Calculations on an unsupported 8-cation-layer Hf₀.₅Zr₀.₅O₂ (100) slab cleaved from the tetragonal P42/nmc phase (indexed on a 3.6 × 3.6 × 5.2 Å cell, Hf and Zr in alternate planes, with 3 × (O replaced by 2 F) on each face per 37 Å² cell) with r²SCAN+rVV10 (remark: not checked against measurements; it may have no barrier to the lower form; only metastable) yield a mean bond length of F bound to 1 cation (at the face with the lower vacuum level) of 1.89 Å, a mean Bader charge of F bound to 1 cation (at the face with the lower vacuum level) of -0.66 e, an average bond length of 2-fold coordinated F at the surface with the lower vacuum level of 2.18 Å, a mean Bader charge on F atoms coordinated by 2 cations on the lower-vacuum-level face of -0.76 e, an average bond length of 3-fold coordinated F at the surface with the lower vacuum level of 2.21 Å and a mean Bader charge on F atoms coordinated by 3 cations on the lower-vacuum-level face of -0.76 e.
Calculations on an unsupported 8-cation-layer HfO₂ (101) slab cleaved from the tetragonal P42/nmc phase (indexed on a 3.6 × 3.6 × 5.2 Å cell, with 4 × (O replaced by 2 F) on each face per 45 Å² cell) with r²SCAN+rVV10 (remark: not checked against measurements; it may have no barrier to the lower form; only metastable) yield a mean bond length of F bound to 1 cation (at the face with the higher vacuum level) of 1.89 Å, a mean Bader charge of F bound to 1 cation (at the face with the higher vacuum level) of -0.66 e, an avg. F bond length (F CN = 2, higher-E_vac side) of 2.13 Å, a Bader charge averaged over F atoms bound to 2 cations on the face of higher vacuum level of -0.73 e, an avg. F bond length (F CN = 3, higher-E_vac side) of 2.20 Å and a Bader charge averaged over F atoms bound to 3 cations on the face of higher vacuum level of -0.78 e.
With r²SCAN+rVV10, we obtain for a free-standing (101) slab of polar orthorhombic (Pca21) ZrO₂ with 8 cation layers (polar axis c, with 2 × (O replaced by 2 F) on each face per 37 Å² cell) (remark: not checked against measurements; it may have no barrier to the lower form; only metastable) a mean bond length of F bound to 1 cation (at the polarization's negative face) of 1.89 Å, a mean Bader charge of F bound to 1 cation (at the polarization's negative face) of -0.66 e, a mean M–(μ_2-F) bond distance on the face with negative bound charge of 2.13 Å, a mean Bader charge qB of fluorine with 2 cation neighbours at the negatively polarised face of -0.78 e, a mean M–(μ_3-F) bond distance on the face with negative bound charge of 2.37 Å and a mean Bader charge qB of fluorine with 3 cation neighbours at the negatively polarised face of -0.78 e.
Calculations on a freestanding Ga₂O₃ membrane with (010) faces and 10 cation layers, taken from the β polymorph (C2/m) (indexed on a 12.2 × 3.0 × 5.8 Å cell, with 2 × (O replaced by 2 F) on each face per 69 Å² cell) with r²SCAN+rVV10 (remark: not checked against measurements) yield a mean bond length of F bound to 1 cation (at the face with the higher vacuum level) of 1.78 Å, a mean Bader charge of F bound to 1 cation (at the face with the higher vacuum level) of -0.72 e, an avg. F bond length (F CN = 2, higher-E_vac side) of 1.97 Å, a Bader charge averaged over F atoms bound to 2 cations on the face of higher vacuum level of -0.75 e, an avg. O bond length (O CN = 2, higher-E_vac side) of 1.80 Å and a Bader charge averaged over O atoms bound to 2 cations on the face of higher vacuum level of -1.20 e.
Calculations on the 12-cation-layer α-Al₂O₃(101̄0) slab (corundum, R3̄c) in vacuum (indexed on a 4.8 × 4.8 × 13.0 Å cell, with 6 HF taken up on each face per 62 Å² cell) with r²SCAN+rVV10 (remark: not checked against measurements) yield a ⟨d(F–cation)⟩ for surface F bound to 1 cation of 1.71 Å, an average Bader charge q(F) at surface sites with 1 nearest-neighbour cation of -0.85 e, an average surface M–F_2c bond length of 1.81 Å, a mean Bader charge of 2-coordinate fluorine at the surface of -0.88 e, an average surface M–F_3c bond length of 1.97 Å and a mean Bader charge of 3-coordinate fluorine at the surface of -0.90 e.
Calculations on a free-standing (001) film of 6 cation layers cut from brookite (Pbca) TiO2 (indexed on a 9.2 × 5.4 × 5.1 Å cell, with 2 × (O replaced by 2 F) on each face per 50 Å² cell) with r²SCAN+rVV10 (remark: not checked against measurements) yield a mean bond length of F bound to 1 cation (at the face with the higher vacuum level) of 1.76 Å, a mean Bader charge of F bound to 1 cation (at the face with the higher vacuum level) of -0.60 e, an avg. F bond length (F CN = 2, higher-E_vac side) of 2.00 Å, a Bader charge averaged over F atoms bound to 2 cations on the face of higher vacuum level of -0.74 e, an avg. O bond length (O CN = 2, higher-E_vac side) of 1.81 Å and a Bader charge averaged over O atoms bound to 2 cations on the face of higher vacuum level of -1.05 e.